Simulation summary

r2SCAN+rVV10 predicts that Rb4Ra2SnAs4 in Cc has a cell volume per atom of 37.9 Å³/atom.
r2SCAN gives SmZnSi in P63/mmc a cell volume per atom of 20.5 Å³/atom.